First-principles data

ZrNF(110) [F-43m] (5.5 Å thick film) was studied in HSE06 hybrid DFT, where its VBM depth below vacuum equals 5.5 eV.
An atomically thin sheet of HfSSe [P3m1] (1-layer) was studied in DFT-LDA, where its VBM depth below vacuum equals 5.9 eV.
SnSi3(100) [Fmm2] (H-terminated 8.1 Å slab) was studied in PW91, where its VBM depth below vacuum equals 4.8 eV.
Sc3AlN4(11-20) [R-3m] (4.6 Å thick film) was studied in r2SCAN+D3(BJ)-ATM, where its VBM depth below vacuum equals 3.4 eV.
Within HSE06@PBE, an atomically thin sheet of alpha-MoTe2 (number of layers: 2) is found to have a VBM depth below vacuum of 4.9 eV. Measurements on MoTe2 (P63/mmc) find an ionisation energy of 4.9 eV ((0001) face, photoemission).
A thin (010)-oriented layer of YScInN3 (thickness t ≈ 7 Å (ordered-cell indices), Bi substitution at the outermost Y sites) was studied in DFT (PBE), where its VBM depth below vacuum equals 3.7 eV.
thortveitite-type Mg2As2O7(110) [C2/m] (15.5 Å thick film) was studied in DFT (PBE) (remark: doubtful: the cells may differ in a second way, such as a distortion that only some of them made, so their differences needn't come from the stated change), where its VBM depth below vacuum equals 7.6 eV.
GeZrO4(100) [Cmmm] (13.2 Å thick film) was studied in r2SCAN meta-GGA, where its VBM depth below vacuum equals 8.1 eV.
Within HSE06@PBE, a sheet of In2TeSe [R3m] (3 layers) (remark: doubtful) is found to have a VBM depth below vacuum of 5.1 eV.
A sheet of 1T-SnSe2 [P-3m1] (4 layers) was studied in DFT-LDA, where its VBM depth below vacuum equals 5.9 eV.
TlSe(101) [I4/mcm] (10.3 Å thick film) was studied in SCAN (remark: doubtful: the cells may differ in a second way, such as a distortion that only some of them made, so their differences needn't come from the stated change), where its VBM depth below vacuum equals 5.2 eV.
Within r2SCAN meta-GGA, the (11-20) surface of Cd2Hg2SeTe3 [R3m] (4.6 Å film) is found to have a VBM depth below vacuum of 5.5 eV.
A sheet of In2SeS [P-3m1] (3 layers) was studied in PBE+D3 (remark: doubtful), where its VBM depth below vacuum equals 5.9 eV.
hexagonal ZnTe(10-10) [P63mc] (11.1 Å thick film) was studied in HSE06@PBE, where its VBM depth below vacuum equals 5.6 eV. In the lab, ZnTe (F-43m) shows an ionisation energy of 5.79 eV.
Within PBE+D3(BJ), an atomically thin sheet of ZnSe [P4/nmm] (number of layers: 2) is found to have a VBM depth below vacuum of 5.8 eV. Measurements on ZnSe (F-43m) find an ionisation energy of 6.76 eV.
Within DFT (PBE), cinnabar-type CdTe(10-10) (9.3 Å thick film) is found to have a VBM depth below vacuum of 5.1 eV. When CdTe (F-43m) is measured, the ionisation energy is 5.78 eV.
LaBiS3(11-20) [P3m1] (9.2 Å thick film) was studied in HSE06@PBE, where its VBM depth below vacuum equals 5.7 eV.
The (100) surface of YScN2 [P4/nmm] (8.4 Å film) was studied in DFT (PBE), where its VBM depth below vacuum equals 2.8 eV.
SnSiO4(100) [P-421m] (11.3 Å thick film) was studied in HSE06+D3(BJ)-ATM, where its VBM depth below vacuum equals 8.7 eV.
PbCdSeTe(11-20) [R3m] (8.7 Å thick film) was studied in revPBE, where its VBM depth below vacuum equals 5.0 eV.
The (11-20) surface of 2H-SiC [P63mc] (7.7 Å film, hydrogen-capped) was studied in HSE06@PBE, where its VBM depth below vacuum equals 5.8 eV.
Within DFT (PBEsol), the (11-20) surface of ferroelectric LiNbO3 [R3c] (7.7 Å film) is found to have a VBM depth below vacuum of 7.2 eV.
Within DFT (PBE), rutile-type ZrO2(100) [P42/mnm] (9.8 Å thick film) is found to have a VBM depth below vacuum of 7.5 eV.
TaVO5(100) [Pmn21] (5.6 Å thick film) was studied in revPBE, where its VBM depth below vacuum equals 6.0 eV.
Within r2SCAN meta-GGA, SnSi3C4(11-20) [P3m1] (8.0 Å thick film) is found to have a VBM depth below vacuum of 5.2 eV.
Within DFT-LDA, an atomically thin sheet of γ-GaSe (number of layers: 2) is found to have a VBM depth below vacuum of 5.7 eV. In the lab, GaSe (phase not stated) shows an ionisation energy of 5.4 eV.
SnGe(001) [Pmma] (H-terminated 12.5 Å slab) was studied in r2SCAN meta-GGA, where its VBM depth below vacuum equals 4.7 eV.
Within HSE06 hybrid DFT, an atomically thin sheet of W2Te3S (remark: doubtful) is found to have a VBM depth below vacuum of 4.9 eV.
An atomically thin sheet of Ga4TeSeS2 was studied in HSE06 hybrid DFT (remark: doubtful), where its VBM depth below vacuum equals 6.1 eV.
Within DFT (PBE), GeSiN2O(100) [P21] (4.8 Å thick film) is found to have a VBM depth below vacuum of 6.9 eV.
Within HSE06 hybrid DFT, hexagonal LaCl3(0001) [P63/m] (6.6 Å thick film) is found to have a VBM depth below vacuum of 7.8 eV.
PbSnSSe(11-20) [R3m] (8.5 Å thick film) was studied in DFT (PBEsol), where its VBM depth below vacuum equals 4.6 eV.